Computed values

θ-Al2O3 (C2/m), N on O's site next to a vacancy of Al, charge -1, spin 1/2, on the Al site with 4 O at a mean 1.77 Å and the O site with 3 Al at a mean 1.79 Å, about C1 symmetry, nucleus: Al with 5 O at 1.79 to 2.06 Å, part of the defect, 4.82 Å from the atom with the most spin by HSE06 (remark: this charge is never the stable one; the isotropic part lacks core polarization) => ²⁷Al principal hyperfine constant A<sub>ii</sub> (smallest in magnitude) -0.09 MHz, aluminum-27 A-tensor principal value ranked second by magnitude -0.10 MHz, ²⁷Al principal hyperfine constant A<sub>ii</sub> (largest in magnitude) 0.35 MHz
amorphous In-Ga-Zn oxide (In:Ga:Zn = 1:4:1), Zn atom (bonded to 4 O; to 5 O without the defect; 1.81 Å from the defect) at an O vacancy (charge 0; the missing O was bonded to 1 In, 1 Ga and 2 Zn; nearest metals Zn at 1.7 Å, In at 1.7 Å, Zn at 1.8 Å, Ga at 2.4 Å and Ga at 3.6 Å) by r2SCAN (remark: not checked against measurements; a learned potential made the glass; with the core hole its sign may differ) => initial-state zinc 1s core-electron binding energy minus its mean value in the film without defects 0.91 eV, initial-state ΔBE(Zn 1s) vs. the same atom without the defect 0.63 eV
amorphous In<sub>2</sub>O<sub>3</sub> containing an O_i defect, where, in charge state 0, a peroxide bond joins an O with 2.16 and 2.22 Å bonds to In and an O with 2.11, 2.33 and 2.53 Å bonds to In by HISS (remark: a learned potential made the glass; not checked against measurements, and a related check on crystals missed; one site in one model) => (0/2−) thermodynamic transition level below the conduction band edge 1.11 eV, (0/2−) thermodynamic transition level above the valence band edge 1.81 eV
4H-SiC (P63mc), Si on C's site next to Ti on Si's site, 4H polytype, charge +3, spin 1/2, on the quasi-cubic site of C and the quasi-cubic site of Si, about Cs symmetry, nucleus: Si with 4 C at 1.88 to 1.91 Å, 5.08 Å from the atom with the most spin, mean of 2 alike by PBEsol on HSE06 geometries (remark: the ground state is unsure; the isotropic part lacks core polarization) => A<sub>iso</sub>(²⁹Si) -13.0 MHz, axial component b of the ²⁹Si hyperfine tensor (A∥ = a + 2b) -2.32 MHz
single Mo adatom on Cu(111) with Cr in a quarter of its top layer by PBEsol (remark: functionals disagree on its spin; the added element's arrangement is assumed) => energy change on exchange with a top-layer atom 0.241 eV
Ga vacancy near the SiO<sub>2</sub> interface on both polar faces of Al<sub>0.25</sub>Ga<sub>0.75</sub>N, 0.8 Å into the Al0.25Ga0.75N from interface 1, the metal face, (0001), of Al0.25Ga0.75N against SiO2, at a site bonded to 3 N + 1 O by HISS (remark: one site in one model; shallow levels aren't counted; the defect moves or rebonds away from this site; includes a wider rearrangement of the stack) => lowest-energy charge state with the Fermi level at the Al<sub>0.25</sub>Ga<sub>0.75</sub>N valence band edge 4 e, q (E<sub>F</sub> at Al<sub>0.25</sub>Ga<sub>0.75</sub>N CBM) -3 e
gaseous GaH2(OH), name: dihydrido(hydroxo)gallium by binary-encounter-Bethe (BEB) theory on G0W0 levels//ωB97X-D3(BJ) (remark: not checked against measurements) => Maxwell-averaged electron ionisation rate coefficient ⟨σv⟩ at T<sub>e</sub> = 2 eV 9.5e-17 m³/s, Maxwell-averaged electron ionisation rate coefficient ⟨σv⟩ at T<sub>e</sub> = 3 eV 9.3e-16 m³/s, Maxwell-averaged electron ionisation rate coefficient ⟨σv⟩ at T<sub>e</sub> = 5 eV 6.8e-15 m³/s, Maxwell-averaged electron ionisation rate coefficient ⟨σv⟩ at T<sub>e</sub> = 10 eV 3.7e-14 m³/s
monoclinic (P21/c) Hf0.5Zr0.5O2 with Sr on 6.25% of the cation sites and Nb on 12.5% of the cation sites, stress-free, one quasi-random Hf13Zr13Nb4Sr2O64 cell by r2SCAN+rVV10 => Z*(Nb), mean 6.08 e, Z*(Hf), mean 5.24 e, Z*(Zr), mean 5.32 e, Z*(Sr), mean 2.64 e, Z*(O), mean -2.61 e
acid-hydrolytic rupture of the Si–N linkage of Si(NH<sub>2</sub>)<sub>2</sub>(OH)-NHSiH<sub>3</sub> (a molecular model of silicon nitride) by H<sub>3</sub>O⁺ in aqueous media, 2 added explicit waters, c(etchant) = 1 mol/L, along the associative path by PBE0-D3(BJ)/SMD//B3LYP-D4 (remark: this method missed its lab check) => Gibbs energy change ΔG for forming the prereaction complex from the separated reactants at 25 °C -36.2 kJ mol⁻¹, ΔG of TS1 for Si-O bond formation at 25 °C with respect to the separate reactants -11.6 kJ mol⁻¹, free energy of intermediate 1 (adduct) at 25 °C with respect to the separated reactants -23.9 kJ mol⁻¹, free energy of the second transition state (3 hydrogen transfers) with respect to the isolated reactants at 25 °C -19.1 kJ mol⁻¹, free energy of intermediate 2 (an adduct) with respect to the isolated reactants at 25 °C -79.1 kJ mol⁻¹, free energy of adduct intermediate IM3 with respect to the isolated reactants at 25 °C -36.8 kJ mol⁻¹
ZnGaInO<sub>4</sub> (P2/m, no. 10), Sn replacing Ga complexed with a Ga monovacancy, cation-ordered structure, total magnetic moment 1 μB for q = -1 and 0 μB for q = -2 by DD-r2SCAN (remark: one charge is never the lowest (negative U)) => generalised configuration coordinate offset ΔQ between the -1 and -2 charge states 3.54 amu^½ Å, ΔR<sub>max</sub> between charge states -1 and -2 0.23 Å
amorphous In-Ga-Zn oxide (In:Ga:Zn = 4:2:3), In atom (bonded to 5 O; 3.47 Å from the defect) at an O vacancy (charge +2; the missing O was bonded to 1 In, 1 Ga and 1 Zn; nearest metals In at 2.3 Å, Zn at 2.7 Å, Zn at 2.7 Å, Ga at 3.2 Å and Ga at 3.4 Å) by r2SCAN (remark: not checked against measurements; a learned potential made the glass; includes a lasting rearrangement of the glass; without the cell's charged background, about 0.2 eV higher per unit of positive charge; with the core hole its sign may differ) => initial-state indium 1s core-electron binding energy minus its mean value in the film without defects 0.15 eV, initial-state ΔBE(In 1s) vs. the same atom without the defect -0.04 eV
corundum-type Ga<sub>2</sub>O<sub>3</sub>, Li replacing Ga by r2SCAN => shortest Li–O separation, defect charge -2 1.96 Å, displacement of Li from the lattice site in charge state -2 0.07 Å
a-InGaZnO (In:Ga:Zn = 2:3:1), O atom (of a hydroxyl; neighbours In at 2.22 Å (which has 6 O), In at 2.23 Å (6 O), In at 2.27 Å (6 O); H at 0.989 Å; 0.99 Å from the defect) at interstitial H (charge -1; as a hydroxyl; nearest metals In at 2.6 Å, In at 2.7 Å, In at 2.7 Å, In at 2.8 Å and In at 2.9 Å) by r2SCAN ΔSCF (remark: a learned potential made the glass; it may ionize in a larger cell; metals trap two of the electrons, and in HSE06 such forms are almost never as stable as charge +1; includes a lasting rearrangement of the glass; without the cell's charged background, about 0.2 eV higher per unit of positive charge) => ΔBE(O 1s) relative to the O mean in the defect-free film 0.61 eV
the reaction Ru(CO)4* → Ru(CO)3* + CO* on Ru(0001) precovered with 9.8 H per nm², 1.02 nm² cell by harmonic transition-state theory on RPBE//rev-vdW-DF2 (remark: may be too fast, as any rise to the separated fragments isn't counted) => log10 of the reactive uptake coefficient at 300 °C, excluding site blocking by the layer 0.0
amorphous Zn2SiO4, reaction Zn-O + H2 → Zn-H + H-O of one molecule with one Zn-O bond, at one 2.07 Å bond picked as typical, with the attacked Zn bonded to 5 O, and the leaving O to 1 Si and 3 Zn at angles of 96°, 117° and 121° to the bond by r2SCAN+rVV10 (remark: a learned potential made the glass) => ΔZPE of the pre-reaction complex (vs. free molecule + bare glass) 0.18 eV
Ir(100) slab, initially bare, with I surface coverage of 6.8 atoms per square nanometre, 1.18 nm^2 surface supercell by r2SCAN+rVV10 => average Bader charge on added I atoms coordinated to 2 Ir -0.08 e, mean I-Ir bond length for added iodine bonded to 2 Ir 2.675 Å
monoclinic ZrO2 (P21/c), C on O's site next to Ga on Zr's site, charge +1, on the O site with 3 Zr at 2.05 to 2.16 Å, atom: Ga with 1 C at 1.89 Å and 4 O at 1.93 to 2.04 Å, part of the defect by r2SCAN ΔSCF (remark: such values missed their lab check, which had only other elements) => Ga 2p core-level binding energy shift relative to substitutional Ga on the Zr site in charge state -1 -0.31 eV, initial-state term of ΔE<sub>B</sub>(Ga 2p) (reference: Ga on the Zr site, defect charge -1) 0.01 eV, core-hole screening contribution to the Ga 2p binding-energy shift with respect to substitutional Ga_Zr with charge -1 -0.32 eV
monoclinic HfO<sub>2</sub>(-111) ALD starting surface with 2.3 terminal hydroxyls and 2.3 bridging hydroxyls (OH) per nm², reaction O-H* + Sb(OEt)3 → O-Sb(OEt)2* + EtOH (first ligand exchange), periodic surface cell, 1.31 nm² by r2SCAN+rVV10 (remark: this method missed its lab check on barriers; other bonds change too; the path ends above the lowest product, and the step's own rise may be far lower; the saddle may be that of another motion) => overall activation energy, largest rise from any state to a later one, with desorption included 1.36 eV
AlN(0001), with three F for every four top Al atoms, Cl atom (bonded to Si, and to Al of the surface) of intact adsorbed SiMe3Cl, coverage 1.00 per nm² by PBEsol ΔSCF on r2SCAN+rVV10 geometries (remark: not checked against measurements; the slab has an unscreened polarization field; at best metastable, as a reacted form is lower; a bond of the surface opens) => core-level shift (CLS) of Cl 2p3/2 with respect to Cl bound to Si in the free chlorotrimethylsilane molecule 1.27 eV
ZrO<sub>2</sub>(-111) (monoclinic, fluorinated surface, 18.0 F/nm²), reaction Zr* + 4 F* + Ga(NMe2)3(g) → Zr vacancy + ZrF3(NMe2)(g) + GaF(NMe2)2(g) at a top Zr atom (originally bonded to 6 F; already out on the surface, 6.4 Å from its lattice site), restructured surface, 1.33 nm² supercell by ωB97M-V//r2SCAN+rVV10 (remark: r2SCAN+rVV10 missed its lab check on which materials etch; the surface has many rebuilt forms, and lower ones may exist; the surface is metastable, as it has a lower form) => overall energy of reaction per atom etched 2.98 eV
gaseous La(C11H21Si2)3 (C11H21Si2 has SMILES C[Si](C)(C)c1cc[c-]([Si](C)(C)C)c1), from the crystal with space group P21/c, Z = 4 per primitive cell, hypothetical packing taken from the Y analogue by rev-vdW-DF2 => permanent dipole moment 0.05 D, average La–C bond length 2.849 Å
an intermediate of the gas-phase addition MoO2(acac)2 + BCl3 → MoO(BCl2O)(acac)2Cl, singlet, with both the old and the new bonds; acac: acetylacetonate by r2SCAN-D4//ωB97X-D3(BJ) (remark: not checked against measurements) => enthalpy change from the free reactants at 298 K -32.2 kJ mol⁻¹
ordered Ga<sub>0.25</sub>Al<sub>0.75</sub>P (P-43m, no. 215), Au replacing Al, alloy with an ordered atomic arrangement by r2SCAN (remark: the spin is unsure) => number of unpaired electrons in the +1 charge state 3, number of unpaired electrons in the -1 charge state 1, number of unpaired electrons in the -2 charge state 0.0, m<sub>loc</sub>(Au), q = +1, PAW-sphere projection 0.45 μ_B, m<sub>loc</sub>(Au), q = -1, PAW-sphere projection 0.20 μ_B
initial complex of RhCl(CO)<sub>2</sub> with BBr<sub>3</sub> on the gas-phase ligand-exchange pathway to RhBr(CO)<sub>2</sub> + BBr<sub>2</sub>Cl, spin singlet by ωB97X-D3(BJ) => ΔS with respect to the free reactants at 298 K and 1 bar -175.5 J/(mol K), length of the additional Rh-B bond between the two reactants 2.18 Å, Mayer bond order for the additional inter-reactant Rh-B bond 0.67, sum of Hirshfeld atomic charges Σq over the fragment from reactant 1 0.12 e